Computed values

## O vacancy in the interfacial region between an amorphous Al2O3 film and the ZnO(11-20) substrate, 5.6 Å from interface 2 on the ZnO side, site with 4 Zn neighbors
TASK results
remark: one site in one model; a metastable level in HSE06; the same calculation in HSE06 missed its lab check
E_t − E_v (+2/+1), ZnO: 0.95 eV
E_t − E_v (+1/0), ZnO: 0.18 eV